{"formula": "a bilayer of HfSSe (Se-Hf-S from the bottom) on HfSSe (S-Hf-Se from the bottom) in AbC BcA stacking", "case": "sites lettered from the bottom, anions in capitals", "xc": "HSE06-D3(BJ) on r2SCAN+rVV10 geometries", "remark": "not checked against measurements; sensitive to the layer spacing, which this method didn't relax", "ΔE_stack vs. AbC AbC [meV per unit cell]": 36.62}
{"formula": "non-crystalline In-Ga oxide of metal composition In:Ga = 2:1", "case": "O atom (of a hydroxyl; neighbours Ga at 2.04 Å (which has 6 O), In at 2.32 Å (5 O), In at 2.39 Å (6 O); H at 0.971 Å; 0.97 Å from the defect) at interstitial H (charge +1; as a hydroxyl; nearest metals Ga at 2.4 Å, In at 2.6 Å, Ga at 2.9 Å, In at 2.9 Å and In at 3.1 Å), 1 eV broadening, energy scale calibrated to ZnO's measured peak", "xc": "r2SCAN with half a core hole", "remark": "not checked against measurements; a learned potential made the glass", "O K-edge absorption cross section at the 1st of 3 peaks [Mb]": 1.13, "σ_peak (O K-edge, 2nd of 3 peaks) [Mb]": 0.96, "O K-edge XANES intensity at the top of peak 3 of 3 (as a cross section) [Mb]": 0.94}
{"formula": "amorphous In-Ga-Zn-O (In:Ga:Zn = 2:3:1)", "case": "O atom (bonded to 2 Ga and 1 Zn; 2.57 Å from the defect) at an O vacancy holding one H (charge +1; as H on metal; the missing O was bonded to 1 In and 2 Ga; nearest metals Ga at 1.6 Å, In at 2.5 Å, Ga at 2.8 Å, Ga at 2.8 Å and In at 3.2 Å)", "xc": "HSE06 on r2SCAN geometries", "remark": "such values missed their lab check; a learned potential made the glass; includes a lasting rearrangement of the glass", "¹⁷O QCC (C_Q) [MHz]": 6.19}
{"formula": "orthorhombic HfO₂", "sg": "Pca2₁, No. 29", "case": "F-N pair (F_O–N_O), charge -1, spin 1/2, on the O site with 3 Hf at a mean 2.10 Å and the O site with 4 Hf at a mean 2.18 Å, about C1 symmetry, nucleus: Hf with 6 O at 2.07 to 2.42 Å and 1 F at 2.15 Å, with the most spin", "xc": "HSE06", "remark": "hardly checked against measurements for such a metal; this charge is never the stable one; the electron may be partly the host's own; the orbital term is left out, and may be large; the isotropic part lacks core polarization", "¹⁷⁷Hf HFC principal value Aii (lowest in magnitude) [MHz]": 3.38, "¹⁷⁷Hf HFC principal value Aii (second largest in magnitude) [MHz]": -11.5, "hafnium-177 hyperfine interaction tensor eigenvalue farthest from zero [MHz]": -21.0}
{"formula": "unmodified NiAl (110) surface", "case": "ordered monolayer of the carboxylic acid C7H5F9O2 (R-COOH → RCOO* + ½ H2, R = 1H,1H,2H,2H-perfluorohexyl), 2.47 molecules per nm², 2 per cell", "xc": "BEEF-vdW on rev-vdW-DF2 geometries", "remark": "not checked against measurements", "average reaction energy per adsorbate (uncoated surface and gas as reference, negative = favourable) [eV]": -1.79, "bare-substrate work function [eV]": 4.89}
{"formula": "cubic TiN", "sg": "Fm-3m, No. 225", "case": "free-standing (100) slab, 1.06 nm thick,, 5 atomic layers, with 5.6 Cl atoms/nm² adsorbed in an ordered layer on the top face, 300 K, current along [001]", "xc": "r2SCAN", "remark": "not checked against measurements", "ballistic conductance normalised to width [G₀/nm]": 13.8, "area-specific ballistic conductance G_bal/A [×10¹⁵ S/m²]": 1.01, "per-area ballistic conductance ratio (G/A)/(G/A)_bulk": 0.900, "conductivity relative to bulk at the same constant relaxation time": 0.788, "ballistic conductance relative to the clean film along the same crystal direction": 0.859}
{"formula": "SiC", "sg": "F-43m", "case": "Cr on Si's site at the C core of the 90° Shockley partial, Burgers vector 1/6⟨112⟩, line along ⟨110⟩, glide plane (111), core structure: glide set, with the double-period reconstruction, one defect per 12.3 Å of line", "xc": "r2SCAN", "remark": "this method missed its lab check in Si", "dislocation binding energy for a Fermi level 0.52 eV above the valence band maximum, positive if attractive [eV]": 0.69, "dislocation binding energy for a Fermi level 1.72 eV above the valence band maximum, positive if attractive [eV]": 0.80}
{"formula": "fluorinated wz-ZnO(10-10), 11.9 F nm⁻²", "case": "ligand transfer F* + CH3COCl → Cl* + CH3COF, which hands Cl to a top Zn atom (originally bonded to 4 F and 1 O), 1.34 nm² cell", "xc": "r2SCAN+rVV10", "remark": "this method missed its lab check on barriers; a higher saddle may lie on the way; a more strongly bound state lies off this path; the barrier may be largely the molecule's release from another site; the surface is metastable, as it has a lower form", "overall activation barrier including product desorption (maximum energy increase from any state to a subsequent one) [eV]": 0.42}
{"formula": "interstitial O near the interface of amorphous HfO2 on amorphous SiO2", "case": "4.0 Å into the amorphous SiO2 from interface 1, bonded to 2 O at charge +2, bonded to 3 Hf at charge -2", "xc": "r2SCAN", "remark": "one site in one model; the defect moves or rebonds away from this site; not converged with the cell's size; its depth differs with its charge; the same calculation in HSE06 missed its lab check", "effective electron correlation energy, U_eff, of the defect in charge state -1 [eV]": -0.40}
{"formula": "Ir-substituting Mo at the [001] symmetric tilt Σ5 (310) grain boundary in CsCl-type IrAl", "case": "one solute atom per 0.85 nm²", "xc": "PBEsol", "remark": "not checked against measurements", "impurity segregation energy at the most favourable site with respect to a substitutional lattice site in bulk IrAl (negative = exothermic) [eV]": 0.01}
{"formula": "non-crystalline In-Zn oxide of metal composition In:Zn = 2:1", "case": "O atom (of those within 4 Å) whose 1s level changes most at an O vacancy holding one H (charge +1)", "xc": "HSE06 on r2SCAN geometries", "remark": "such values missed their lab check; a learned potential made the glass; some sites aren't minima in HSE06; some sites include a lasting rearrangement of the glass", "mean absolute ¹⁷O NQCC (C_Q) of 24 oxygen sites [MHz]": 3.05, "min abs(C_Q) of ¹⁷O over 24 sites [MHz]": 0.61, "upper end of the range of ¹⁷O C_Q magnitudes across 24 sites [MHz]": 5.77, "¹⁷O NQCC (C_Q) magnitude scatter (1σ, N = 24 sites) [MHz]": 1.41, "site-averaged ¹⁷O quadrupolar coupling magnitude abs(C_Q) over 6 sites bonded to 3 In [MHz]": 4.72, "mean absolute ¹⁷O NQCC (C_Q) for the 6 sites with a first coordination shell of 3 In and 1 Zn [MHz]": 2.27}
{"formula": "O₂* splitting into 2 O* on Ir(111) precovered with 2.5 Me-amd per nm²", "case": "1.61 nm² cell, Me-amd: N,N'-dimethylacetamidinate", "xc": "RPBE//rev-vdW-DF2", "remark": "the clean surface's cell may differ in width", "difference in gas-referenced transition-state energy between the covered and clean surfaces (covered − clean) [eV]": -0.38}